DFT results

According to HISS, vacant O site in amorphous In–Ga–Zn oxide (In:Ga:Zn = 2:3:1) (174-atom sample no. 8) (remark: a learned potential made the glass; not checked against measurements; the highest saddle's energy is only estimated; corrected for the glass's own relaxation) has a long-range migration barrier from the lowest-energy site, charge state +2 of 1.43 eV.
At the optB88-vdW//r2SCAN+rVV10 level, the reaction [C4H9S]* + MoO2Cl2 → Cl* + [C4H9S]MoO2Cl at a full inhibitor layer of butanethiol (bound by BuSH + OH* → C4H9S* + H2O; 5.2 per nm²), less one molecule per cell, on amorphous InGaZnO4 with 6.9 OH per nm² (1.16 nm² cell) (remark: not checked against measurements; one patch of a glass that a learned potential made; the slab has a lower form) shows an energy change of reaction from isolated reactants to adsorbed products of -0.80 eV.
According to optB88-vdW//r2SCAN+rVV10, the reaction Mo(PhEt)2 → Mo(PhEt)* + PhEt* (Mo(PhEt)2 = bis(ethylbenzene)molybdenum) at a full inhibitor layer of acetic acid (bound by AcOH → C2H3O2* + ½ H2; 5.6 per nm²), less one molecule per cell, on clean TiN(100) surface (1.78 nm² cell) (remark: not checked against measurements; a spectator ligand has slipped on or left its metal; from a constrained structure, not a true saddle) has a TS energy relative to separated reactants of 1.55 eV, an activation energy from the adsorbed state of 2.84 eV and a transition-state destabilization by the inhibitor (positive if raised), inhibited minus uninhibited surface at their respective best sites of 1.71 eV.
According to r²SCAN, NiAl(110)/3C-SiC(111) CSL heterointerface (Si-terminated SiC) with interstitial C (most stable site, one solute atom per 1.16 nm², matched at 10:14 surface cells, rotated by 10.9°, SiC strained by 1.4% and -0.6%) (remark: an idealized interface, with no sites tried inside the SiC) has a nearest Si neighbor distance of the C solute of 1.85 angstrom, a nearest Ni neighbor distance of the C solute of 1.88 angstrom, a nearest Al neighbor distance of the C solute of 2.02 angstrom, a Q_Bader(C solute) of -2.34 e, a Hirshfeld magnetic moment on the C solute atom of 0.00 Bohr magnetons and a site volume of the C solute from Voronoi tessellation of 8.9 Å³.